compound  symmetry  system  functional  remark  result
substrate-free HfO₂ film with a thickness of 8 cation layers, cut parallel to the (101) plane of the polar Pca21 crystal  -  polar axis along c, 5 H₂O adsorbed on each surface per 36 Å² cell  one-shot HSE06 on r2SCAN+rVV10 orbitals and geometries  not checked against measurements; it may have no barrier to the lower form; some molecules are loosely bound and turn easily; sensitive to the arrangement of H; only metastable; the k-mesh can miss a band edge  ionization potential (IP) on the positive-polarization side 5.79 eV; IP on the negative side of the polarization 8.82 eV; E_vac − E_CBM at the positive polar face 1.18 eV; electron affinity χ of the negatively poled surface 4.21 eV; computed E_g (counting any surface states) 4.61 eV
aqueous cleavage of the Zn-O bond of Zn(OH)(H2O)2-OZn(OH)(H2O)2 (a cluster model of an oxide of In, Ga, Zn or Sn, such as IGZO or ITO) by F⁻  -  1 M etchant, 3 more waters treated explicitly, bond from the metal to the incoming group forms first  ωB97M-V/C-PCM//B3LYP-D4  this method missed its lab check; the metal has fewer neighbors than in many solids, so may react far more easily than its film; the metal may hold too few waters; ωB97M-V's barriers on metals are below measured ones; forms with a further bridge, which can be much lower, were left out  Gibbs free energy of activation ΔG‡ at 25 °C for the greatest climb from the reactants or any previously reached minimum 36.3 kJ/mol; base-10 logarithm of the per-bond Eyring rate in s⁻¹ at 25 °C and an etchant concentration of 1 mol L⁻¹ 6.4
dizirconium silicide  I4/mcm, #140  -  r2SCAN + Boltzmann transport with electron-phonon scattering  this method missed its lab check on Hall coefficients for a constant mean free path; so anisotropic that a polycrystal's value can lie far from the mean  low-field Hall coefficient R_0 for H ∥ a at T = 295 K 1.71 ×10⁻¹⁰ m³/C; low-field ordinary Hall coeff. (295 K, B ∥ c, n-type negative) 16.6 ×10⁻¹⁰ m³/C; ordinary R_H at 295 K (low-field limit, directional average, negative if electron-like) 6.68 ×10⁻¹⁰ m³/C; phonon-limited Hall mobility at 295 K from direction-averaged transport coefficients 33 cm2/V·s
amorphous Si₃N₄ surface with 4.3 NH₂ nm⁻² and 4.3 NH nm⁻²  -  reaction N-H* + BCl3 → N-BCl2* + HCl, 1.16 nm² surface unit cell, gas-phase pressure of 10 Pa  transition-state theory on HSE06-D3(BJ)//r2SCAN+rVV10  r2SCAN+rVV10 missed its lab check on sticking probabilities; includes a surface proton's move; its edge-sharing tetrahedra may be unusually reactive; one patch of a glass that a learned potential made; the adsorbed by-product has given its proton to another atom; the slab has a lower form  log10 of the net rate per site in s⁻¹ at 150 °C, ignoring competing reactions 2.4; log10 of the net rate per site in s⁻¹ at 250 °C, ignoring competing reactions 4.3; log10 of the net rate per site in s⁻¹ at 350 °C, ignoring competing reactions 4.3; log10 of the net rate per site in s⁻¹ at 450 °C, ignoring competing reactions 4.3
SiH4 adsorbed on Si-terminated hexagonal MoSi2(10-11)  -  -  detailed balance with unit sticking on optB88-vdW//rev-vdW-DF2  the same calculation in rev-vdW-DF2 missed its lab check on binding energies  log10 of the desorption rate constant in s⁻¹ at 200 °C 10.8; log10 of the desorption rate constant in s⁻¹ at 300 °C 11.2; log10 of the desorption rate constant in s⁻¹ at 400 °C 11.4
gaseous Ru(iPrCp)  -  name: (isopropylcyclopentadienyl)ruthenium  ωB97M-V//ωB97X-D3(BJ)  -  Ru 4d character of the orbital vacated on vertical ionization 59 %; C 2p character of the orbital vacated on vertical ionization 35 %; fraction of the vertically ionized orbital outside the occupied free-atom shells 6 %; root-mean-square orbital radius r_rms of the electron removed by vertical ionization 1.7 Å
TaPd2  Immm  -  TASK  not checked against measurements  Sharvin conductance per unit area through the (111) plane 0.865 ×10¹⁵ S/m²; mean ballistic G/A, averaged over all planes 0.776 ×10¹⁵ S/m²
amorphous WO₃ slab with a surface OH density of 4.1 per nm², modeling the native oxide on tungsten  -  reaction O-H* + Ru(EtCp)2 → O-Ru(EtCp)* + EtCpH (Ru(EtCp)2 = bis(ethylcyclopentadienyl)ruthenium), 1.46 nm² surface unit cell, gas-phase pressure of 10 Pa  transition-state theory on HSE06-D3(BJ)//r2SCAN+rVV10  r2SCAN+rVV10 missed its lab check on sticking probabilities; a lower path may exist; one patch of a glass that a learned potential made  Arrhenius activation energy of the surface reaction starting from the adsorbed state at 250 °C 1.11 eV; decadic logarithm of the rate coefficient in s⁻¹ for reaction out of the adsorbed state at 250 °C 2.1; log10 of the back-reaction rate constant in s⁻¹ at 250 °C 11.8; log10 of the fraction of impinging molecules that react at 250 °C -7.5